DFT results

tetragonal CsRbClI (P4mm) (-3.6% biaxial strain in the (001) plane, other dimensions held) was studied in optB88-vdW, where its electron band mass equals 0.37 m_e.

orthorhombic Mo3WSe8 (Imm2) was studied in GFN1-xTB (tight binding), where its mean atomic volume equals 20 Å³/atom.

Within EAM (force field), orthorhombic Co2NiCu2 (Imm2) (-0.5% biaxial strain in the (010) plane) is found to have a ΔE vs. the undeformed cell of 0.310 meV/atom and an avg. in-plane stress (+ = tension) of -0.897 GPa.

Cu2InGaO4 (P2/m) was studied in GW (G0W0@PBE), where its theoretical smallest direct gap equals 1.778 eV.

Nb3WMo3 (R3m) (+3% biaxial strain in the (0001) plane) was studied in PBEsol, where its theoretical band gap Eg equals 0.0 eV.

Within r²SCAN, a sheet of ReWTe3S is found to have a mean NN distance of 2.539 Å, a vertical distance between the top and bottom atoms of 4.107 Å, a lattice parameter a of 6.629 Å, a lattice constant b of 12.49 Å and a first-shell ⟨d⟩ at the Re site of 2.357 Å.

Within r²SCAN, In3ScAl2N6 (P31m) is found to have a mean atomic volume of 14 Å³/atom.

orthorhombic CuSn4 (Ccce) (+3% biaxial strain in the (010) plane) was studied in PBEsol (remark: doubtful), where its N(E) within ~0.2 eV of EF equals 0.502 states/eV per atom.